Simulation summary

niobium pentoxide (Nb$_2$O$_5$) (space group C2/m, monoclinic), +3% [001] uniaxial strain; DFT-r2SCAN (remark: without LO-TO splitting); ω$_{max}$(Γ): 967 cm⁻¹; vs lab value: unstrained Nb2O5 (N, C2/m): highest zone-centre phonon = 995 cm⁻¹ (298 K)
Ga$_3$Al$_3$P$_2$Sb$_4$ (space group P3m1, trigonal); DFT-r2SCAN (remark: without LO-TO splitting); ω$_{max}$(Γ): 421 cm⁻¹
Ge5S4Se (space group C2/m); DFT-PBEsol (remark: without LO-TO splitting); ω$_{max}$(Γ): 224 cm⁻¹
PbMg2ZnSeTe3 (space group Amm2), on the lattice of HgMg2ZnSeTe3; PET-MAD-S 1.6 (machine-learned potential) (remark: without LO-TO splitting); ω$_{max}$(Γ): 297 cm⁻¹
ZrVSn (space group P4/nmm, tetragonal); DFT-PBEsol (remark: without LO-TO splitting); ω$_{max}$(Γ): 298 cm⁻¹
PdIn (space group Pm-3m), +0.75% uniaxial strain along [111]; MACE-MPA-0 (machine-learned potential) (remark: without LO-TO splitting); ω$_{max}$(Γ): 133 cm⁻¹
ordered Mg$_{0.5}$Hg$_{0.5}$S (space group P3m1, trigonal), +2.25% [1$\bar{1}$00] uniaxial strain; PET-OMAD-S (machine-learned potential) (remark: without LO-TO splitting); ω$_{max}$(Γ): 344 cm⁻¹
Cu2ZnGeS3Te (space group #8); DFT-PBEsol (remark: without LO-TO splitting); ω$_{max}$(Γ): 348 cm⁻¹
RbMgCsF4 (space group I4mm), on the lattice of RbMgTlF4; DFT-r2SCAN (remark: without LO-TO splitting); ω$_{max}$(Γ): 459 cm⁻¹
YPdAs (space group P6$_3$mc, hexagonal); DFT-PBEsol (remark: without LO-TO splitting); ω$_{max}$(Γ): 220 cm⁻¹
Mg$_4$SnSSe$_4$ (space group R3m, rhombohedral); DFT-r2SCAN (remark: without LO-TO splitting); ω$_{max}$(Γ): 328 cm⁻¹
Pd$_7$In (space group I4/mmm, tetragonal); DFT-HSE06 (remark: without LO-TO splitting); ω$_{max}$(Γ): 206 cm⁻¹
Sc$_2$NiAl (space group P4/mmm, tetragonal); DFT-r2SCAN (remark: without LO-TO splitting); ω$_{max}$(Γ): 287 cm⁻¹
Y8Si5C (space group I-4); DFT-r2SCAN (remark: without LO-TO splitting); ω$_{max}$(Γ): 362 cm⁻¹
ScTaO4 (space group I-4m2), -1.5% uniaxial strain along [001]; DFT-r2SCAN (remark: without LO-TO splitting); ω$_{max}$(Γ): 692 cm⁻¹
CdAlPS (space group R3m); MACE-MPA-0+D3(BJ) (machine-learned potential) (remark: without LO-TO splitting); ω$_{max}$(Γ): 402 cm⁻¹
Sr$_3$Ga$_2$SnPb (space group Imm2, orthorhombic), fixed Sr$_3$Ga$_2$SnGe cell; DFT-r2SCAN (remark: without LO-TO splitting); ω$_{max}$(Γ): 272 cm⁻¹
Cu2In (space group Cmcm), +1.5% biaxial strain in the (001) plane, other dimensions held; DFT-HSE06 (remark: without LO-TO splitting); ω$_{max}$(Γ): 195 cm⁻¹
ZnBeSi$_2$As$_4$ (space group I$\bar{4}$, tetragonal); DFT-r2SCAN (remark: without LO-TO splitting); ω$_{max}$(Γ): 509 cm⁻¹
Ti3AuRh2 (space group P4/mmm); DFT-HSE06 (remark: doubtful; without LO-TO splitting); ω$_{max}$(Γ): 315 cm⁻¹
PtIr (space group Pmmn); PET-OMAD-S (machine-learned potential) (remark: without LO-TO splitting); ω$_{max}$(Γ): 198 cm⁻¹
HfAlSe (space group P4/nmm); MACE-MPA-0 (machine-learned potential) (remark: without LO-TO splitting); ω$_{max}$(Γ): 313 cm⁻¹
ordered Sr$_3$Si$_{0.5}$Ge$_{0.5}$O (space group Imm2, orthorhombic), pressure: 1 GPa; DFT-r2SCAN (remark: without LO-TO splitting); ω$_{max}$(Γ): 362 cm⁻¹
BiIn$_3$Te$_6$ (space group R3m, rhombohedral); r2SCAN+rVV10 (remark: without LO-TO splitting); ω$_{max}$(Γ): 158 cm⁻¹
YLiO2 (space group P63/mmc); DFT-r2SCAN (remark: without LO-TO splitting); ω$_{max}$(Γ): 895 cm⁻¹
BaSrCa$_2$Sb$_2$O (space group I4mm, tetragonal); DFT-PBEsol (remark: without LO-TO splitting); ω$_{max}$(Γ): 294 cm⁻¹
La3AgN3 (space group P4/mmm); DFT-PBEsol (remark: without LO-TO splitting); ω$_{max}$(Γ): 546 cm⁻¹
TiSi2-type RuAl$_2$, biaxially strained by +1% in the (100) plane, cell otherwise fixed; MACE-MPA-0 (machine-learned potential) (remark: without LO-TO splitting); ω$_{max}$(Γ): 356 cm⁻¹
TaAgCo$_4$ (space group F$\bar{4}$3m, cubic); DFT-HSE06 (remark: doubtful: the run may have ended in a false, metastable or unconverged electronic or spin state; without LO-TO splitting); ω$_{max}$(Γ): 281 cm⁻¹
LaCoAl5 (space group P4/mmm), at 3 GPa; MACE-MPA-0 (machine-learned potential) (remark: without LO-TO splitting); ω$_{max}$(Γ): 381 cm⁻¹
CaAlLaGa (space group F$\bar{4}$3m, cubic); PBEsol+D3 (remark: without LO-TO splitting); ω$_{max}$(Γ): 221 cm⁻¹
Al7P4Sb3 (space group R3m); DFT-PBEsol (remark: without LO-TO splitting); ω$_{max}$(Γ): 443 cm⁻¹